{"compound": "the reaction SiCH3* + H* → CH4* + Si* on Si-terminated tetragonal WSi2(112)", "method": "harmonic transition-state theory on RPBE//rev-vdW-DF2", "log10 of the forward rate constant in s⁻¹ (200 °C, per site at unit coverages)": -9.7, "log10 of the forward rate constant in s⁻¹ (300 °C, per site at unit coverages)": -5.6, "log10 of the forward rate constant in s⁻¹ (400 °C, per site at unit coverages)": -2.8, "log10 of the backward rate constant in s⁻¹ (300 °C, per site at unit coverages)": -5.4}